DFT results

We ran phonons alone in PBEsol, at 300 K on LiCo$_{3}$Ni$_{4}$Si$_{14}$ (No. 146) and found that its electron mean free path at 300 K is 30.6 nm.